AlNiSi (space group R-3m, rhombohedral); DFT-r2SCAN; mean interband ε2 from 800 to 2500 nm: 23
InLa3O3 (space group C2/m, monoclinic); DFT-r2SCAN; mean interband ε2 from 800 to 2500 nm: 5.9
CoMn5 (space group P4/mmm, tetragonal); DFT-r2SCAN; mean interband ε2 from 800 to 2500 nm: 26
SrPtZnGe2 (space group I-4m2); DFT-r2SCAN; mean interband ε2 from 800 to 2500 nm: 19
RhGa2Al (space group Cmcm); DFT-r2SCAN; mean interband ε2 from 800 to 2500 nm: 22
Cu4SrSi2 (space group I4/mcm, tetragonal); DFT-r2SCAN; mean interband ε2 from 800 to 2500 nm: 17
Cu5SrAs3 (space group Cmcm, orthorhombic); DFT-r2SCAN; mean interband ε2 from 800 to 2500 nm: 22
Ti2SiAs3 (space group P-4m2, tetragonal); DFT-r2SCAN; mean interband ε2 from 800 to 2500 nm: 20
ZnRuFe2N (space group P4/mmm, tetragonal); DFT-r2SCAN; mean interband ε2 from 800 to 2500 nm: 31
Sc4PdPt5 (space group C2/m); DFT-r2SCAN; mean interband ε2 from 800 to 2500 nm: 39
ScMnRuSi2 (space group I-4m2); DFT-r2SCAN; mean interband ε2 from 800 to 2500 nm: 25
PrLiGe2 (space group Pnma, orthorhombic); DFT-r2SCAN; mean interband ε2 from 800 to 2500 nm: 19
Mg4ScS5 (space group I4/mmm); DFT-r2SCAN; mean interband ε2 from 800 to 2500 nm: 1.1
Sn4Pd (space group P4/nbm, tetragonal); DFT-r2SCAN; mean interband ε2 from 800 to 2500 nm: 69
Ru3NbHf2 (space group P4/mmm, tetragonal); DFT-r2SCAN; mean interband ε2 from 800 to 2500 nm: 37
MgPdCuAl (space group F-43m); DFT-r2SCAN; mean interband ε2 from 800 to 2500 nm: 7.7